We ran r2SCAN+U, with Gd³⁺ and U = 5 eV on Gd2SnS5 (Pbam) (U: 5, valence: 3) and found that its position of the highest filled 4f level by r2SCAN+U is -7.6 eV and its position of the lowest empty 4f level by r2SCAN+U is 4.2 eV.
We ran r2SCAN+U, with Gd³⁺ and U = 5 eV on tetragonal Ag2Gd (I4/mmm, No. 139) (U: 5, valence: 3) and found that its position of the highest filled 4f level by r2SCAN+U is -8.4 eV and its position of the lowest empty 4f level by r2SCAN+U is 3.4 eV.
When trigonal Eu2O2Se (P-3m1, No. 164) (U: 5, valence: 3) is calculated with r2SCAN+U, with Eu³⁺ and U = 5 eV, the position of the highest filled 4f level by r2SCAN+U is -5.6 eV and the position of the lowest empty 4f level by r2SCAN+U is 0.2 eV.
When GdTh2O5F (P-3m1) (U: 5, valence: 3) is calculated with r2SCAN+U, with Gd³⁺ and U = 5 eV, the position of the highest filled 4f level by r2SCAN+U is -4.7 eV and the position of the lowest empty 4f level by r2SCAN+U is 6.9 eV.
We ran r2SCAN+U, with Eu²⁺ and U = 5 eV on orthorhombic perovskite HfEuO3 (U: 5, valence: 2) and found that its position of the highest filled 4f level by r2SCAN+U is 2.3 eV and its position of the lowest empty 4f level by r2SCAN+U is 13.1 eV.
We ran r2SCAN+U, with Eu²⁺ and U = 5 eV on rhombohedral Eu4CaN3 (R3m, No. 160) (U: 5, valence: 2) and found that its position of the highest filled 4f level by r2SCAN+U is -0.7 eV and its position of the lowest empty 4f level by r2SCAN+U is 8.6 eV.
When EuBrF (P4/nmm) (U: 5, valence: 2) is calculated with r2SCAN+U, with Eu²⁺ and U = 5 eV, the position of the highest filled 4f level by r2SCAN+U is 1.6 eV and the position of the lowest empty 4f level by r2SCAN+U is 12.4 eV.
When cubic Sm3CBi (Pm-3m, No. 221) (U: 8, valence: 3) is calculated with r2SCAN+U, with Sm³⁺ and U = 8 eV, the position of the highest filled 4f level by r2SCAN+U is -8.0 eV and the position of the lowest empty 4f level by r2SCAN+U is 1.0 eV.
When rhombohedral V2CeFrO7 (R3m, No. 160) (U: 5, valence: 3) is calculated with r2SCAN+U, with Ce³⁺ and U = 5 eV, the position of the highest filled 4f level by r2SCAN+U is 0.6 eV and the position of the lowest empty 4f level by r2SCAN+U is 6.1 eV.
When rhombohedral EuRbO2 (R-3m, No. 166) (U: 5, valence: 3) is calculated with r2SCAN+U, with Eu³⁺ and U = 5 eV, the position of the highest filled 4f level by r2SCAN+U is -3.6 eV and the position of the lowest empty 4f level by r2SCAN+U is 2.2 eV.
When LiEu2SbO6 (R3) (U: 5, valence: 3) is calculated with r2SCAN+U, with Eu³⁺ and U = 5 eV, the position of the highest filled 4f level by r2SCAN+U is -3.7 eV and the position of the lowest empty 4f level by r2SCAN+U is 2.0 eV.
When EuPO4 (I41/amd) (U: 5, valence: 3) is calculated with r2SCAN+U, with Eu³⁺ and U = 5 eV, the position of the highest filled 4f level by r2SCAN+U is -3.6 eV and the position of the lowest empty 4f level by r2SCAN+U is 2.2 eV.